DFT results

| Formula | Theory | Remark | Formation energy (against CH4(g) and H2(g)) [eV] |
|---|---|---|---|
| CHCC(CH)CHC adsorbed on Ru(10-15) | optB88-vdW//rev-vdW-DF2 | the same calculation in rev-vdW-DF2 missed its lab check | 6.09 |